HSE06 predicts that Tl2HgO2 (R-3m) has a computed band-gap energy of 1.8 eV.

r2SCAN gives Tl$_{2}$BI$_{6}$ (#121) a computed band-gap energy of 1.6 eV.

HSE06 predicts that Lu2MgO4 (Fd-3m) has a computed band-gap energy of 5.4 eV.

HSE06 gives Cs$_{2}$HfF$_{6}$ (#186) a computed band-gap energy of 9.5 eV.